Computed values

| crystal | system | functional | remark | activation barrier from the separately adsorbed reactants [eV] |
|---|---|---|---|---|
| CH2CHCH* + O* → CHCHCH* + OH* on Rh(100) | - | rev-vdW-DF2 | this method missed its lab check; a lower path, on which other bonds change too, may exist | 1.30 |
| reaction Ir(EtCp)(chd)* + O* → Ir(chd)* + cyclo[C(CH2CH3)(O)CHCHCHCH]* on Ir(111) precovered with 5.0 O per nm² | 1.61 nm² cell, chd: 1,3-cyclohexadiene | r2SCAN+rVV10//rev-vdW-DF2 | the same calculation in rev-vdW-DF2 missed its lab check on clean surfaces' barriers; an adsorbed state may be short-lived; the path may rise further; only an estimate, as no saddle converged | 1.08 |